First-principles data

| Crystal | Symmetry | System | Functional | Result |
|---|---|---|---|---|
| C₂CrY | P6₃/mmc, #194 | double counting: fixed, bands: pbesol, kelvin: 600 | PBEsol+DMFT at 600 K with a fixed double counting, paramagnetic | paramagnetic DMFT band gap 0.0 eV; mass renormalisation factor within DMFT 1.59; DMFT Sommerfeld coefficient per mole of formula units 7.0 mJ/(mol K²); largest long-time local moment (z component, paramagnetic DMFT) 0.63 μ_B; highest DMFT-calculated instantaneous local moment along the quantization axis 2.09 μ_B |
| MoN₄Ti₂ | Pnma, #62 | - | DFT-r2SCAN | density ρ 5.58 g/cm³; cohesive energy per atom 6.21 eV per atom; DOS at the Fermi level 0.04 per eV per atom |